Simulation summary

crystal & system & functional & remark & activation energy of the vacancy hop relative to that of Ni itself (difference in barriers minus vacancy binding) [eV] \\
\hline
substitutional titanium on an nickel site in a-Ni55W45 & arithmetic mean over sites & DFT (r2SCAN) & this method missed its lab check; a learned potential made the glass; only 1 site gave a value; sites were chosen for an easy hop of the host's atom & -0.77 \\
substitutional phosphorus on an nickel site in a-Ni50Ta50 & arithmetic mean over sites & DFT (r2SCAN) & this method missed its lab check; a learned potential made the glass; only 2 sites gave a value; sites were chosen for an easy hop of the host's atom & -0.71 \\
substitutional niobium on an nickel site in a-Ni50Ta50 & arithmetic mean over sites & RPBE on r2SCAN geometries & the same calculation in r2SCAN missed its lab check; a learned potential made the glass; some hops end in hardly any well; only 1 site gave a value; sites were chosen for an easy hop of the host's atom & 0.53 \\
W on Ni's site in amorphous Ni55W45 & mean over sites & DFT (r2SCAN) & this method missed its lab check; a learned potential made the glass; only 1 site gave a value; sites were chosen for an easy hop of the host's atom & -0.23 \\
substitutional zinc on an nickel site in a-Ni50Zr50 & arithmetic mean over sites & PBEsol on r2SCAN geometries & the same calculation in r2SCAN missed its lab check; a learned potential made the glass; only 1 site gave a value; sites were chosen for an easy hop of the host's atom & -0.04 \\